First-principles data

- Ti6MnFe (space group I4/mmm): r2SCAN average Bader charge of Ti 0.53 e, average Bader charge of Mn -1.45 e, average Bader charge of Fe -1.74 e
- Sc3Co2Sn4 (space group C2/m): r2SCAN average Bader charge of Sc 1.48 e, average Bader charge of Co -0.55 e, average Bader charge of Sn -0.83 e
- C4H4Ag2O4S (space group P21/c): r2SCAN+rVV10 average Bader charge of Ag 0.62 e, average Bader charge of H 0.11 e, average Bader charge of C 0.80 e, average Bader charge of O -1.24 e, average Bader charge of S 0.07 e
- Ba4NiAu (space group C2/c): r2SCAN average Bader charge of Ba 0.90 e, average Bader charge of Ni -1.73 e, average Bader charge of Au -1.86 e
- TlAuPuSe3 (space group Cmcm): r2SCAN+rVV10 average Bader charge of Tl 0.61 e, average Bader charge of Au -0.14 e, average Bader charge of Pu 1.78 e, average Bader charge of Se -0.75 e
- Pd3Ag2Au3 (space group Immm): r2SCAN average Bader charge of Pd 0.02 e, average Bader charge of Ag 0.19 e, average Bader charge of Au -0.15 e
- C11H16ClNO2 (space group P-1): r2SCAN+rVV10 average Bader charge of C 0.26 e, average Bader charge of H 0.11 e, average Bader charge of O -1.23 e, average Bader charge of N -1.32 e, average Bader charge of Cl -0.77 e
- YRhGa4Al (space group P4/mmm): r2SCAN average Bader charge of Y 1.46 e, average Bader charge of Rh -1.07 e, average Bader charge of Ga -0.09 e, average Bader charge of Al -0.02 e
- K2IrCl5·H2O (space group Pnma): r2SCAN average Bader charge of K 0.88 e, average Bader charge of Ir 1.12 e, average Bader charge of O -1.16 e, average Bader charge of H 0.62 e, average Bader charge of Cl -0.59 e
- Bi5Ga2O12 (space group C2/m): r2SCAN average Bader charge of Bi 2.14 e, average Bader charge of Ga 1.99 e, average Bader charge of O -1.22 e
- NiRu4Ir5 (space group P4/mmm): r2SCAN average Bader charge of Ni 0.26 e, average Bader charge of Ru 0.28 e, average Bader charge of Ir -0.27 e
- MgAl (space group Pmma): r2SCAN average Bader charge of Mg 1.48 e, average Bader charge of Al -1.48 e